First-principles data

r2SCAN+rVV10 run on antipolar orthorhombic (Pbca) ZrO2 with Y on 6.25% of the cation sites and compensating vacancies on 1.56% of the O sites, with the dopants filling adjacent cation planes in turn, normal to the polar phase's b axis, stress-free, Zr30Y2O63 cell finished: mean Bader net atomic charge on yttrium = 2.24 e, mean Bader net atomic charge on zirconium = 2.69 e, mean Bader net atomic charge on oxygen = -1.35 e
r2SCAN+rVV10 run on monoclinic (P21/c) ZrO2 with Y on 12.5% of the cation sites and W on 6.25% of the cation sites, stress-free, one quasi-random Zr26Y4W2O64 cell finished: mean Bader net atomic charge on yttrium = 2.24 e, mean Bader net atomic charge on zirconium = 2.68 e, mean Bader net atomic charge on tungsten = 3.13 e, mean Bader net atomic charge on oxygen = -1.33 e